Calculated properties

When beta-CrPO4 in Cmcm is calculated with r2SCAN meta-GGA, the calculated minimum vertical gap between the valence and conduction bands is 2.54 eV. When K2Au2TeSe in P-62m is calculated with DFT (PBE), the volume is 32 A^3/atom.